Computed values

a bilayer of α-In2Se3-type In2S3 (fourfold side up) on α-In2Se3-type In2S3 (fourfold side down) in AbBcA AcBbA stacking, at +2% biaxial strain, sites lettered from the bottom, anions in capitals; LDA (remark: not checked against measurements); energy relative to AbBcA BaCcB stacking 99.90 meV per unit cell; interlayer spacing between the facing atomic planes 3.665 Å